First-principles data

| Compound | Space group | Case | Method | Remark | Result |
|---|---|---|---|---|---|
| MgIrZn$_2$ | I4/mmm | ruthenium-on-iridium substitution, 1 in every 9 substituted | PBEsol | - | density of states within about 0.4 eV of the Fermi level 0.368 states/eV per atom |
| Ti$_3$ZnO | Cmcm | neutral vacancy on the titanium sublattice (site 1 of 2), 30 atoms/cell | HSE06 | - | density of states within about 0.4 eV of the Fermi level 0.466 states/eV per atom |
| Co2Pd3 | R-3m | neutral Co vacancy, 35-atom cell, Pd-rich | r2SCAN | doubtful: the cells may differ in a second way, such as a distortion that only some of them made, so their differences needn't come from the stated change | formation energy 1.15 eV |
| Ti$_3$Pd$_5$ | P4/mmm | - | optPBE-vdW | - | density of states within about 0.4 eV of the Fermi level 0.831 states/eV per atom |
| Ir$_3$Ni | P$\bar{6}$m2 | (11$\bar{2}$0) surface plane, 4.0 Å thick layer | PBEsol | - | density of states within about 0.2 eV of the Fermi level 1.882 states/eV per atom |
| Th$_2$N$_2$S | P$\bar{3}$m1 | arsenic-on-sulfur substitution, 1 in every 6 substituted | DD-RSH-CAM | doubtful: the run may have ended in a false, metastable or unconverged electronic or spin state | calculated widest gap near the Fermi level 2.017 eV; calculated gap between filled and empty levels 0.000 eV; largest spin moment on one atom 0.164 μB |
| Ge8SSe7 | Pm | I substituting for Se (site 3 of 5), 1 in 14 | vdW-DF3-opt2 | - | substitution energy 0.67 eV |
| Co$_3$Cu$_2$Al$_8$ | Cmmm | (110) surface plane, 13.1 Å thick layer | v2-sregTM | - | work function 4.30 eV |
| BaLaMn2S5 | P4/mmm | neutral S-on-Mn antisite, 36-atom cell, from the pure elements | r²SCAN+rVV10 | not the ground state; doubtful | formation energy 2.93 eV |
| Br$_2$ICl | C2/m | - | rev-vdW-DF2 | - | calculated band gap 0.98 eV |
| BaHfSe$_3$ | P$\bar{1}$ | - | r2SCAN | - | volume 29.0 Å³/atom |
| La$_2$Ir$_4$CuP$_3$ | P$\bar{4}$m2 | arsenic-on-phosphorus substitution (5-fold site), 1 in every 9 substituted | PET-OMat-S (machine-learned potential) | - | substitution energy 0.63 eV |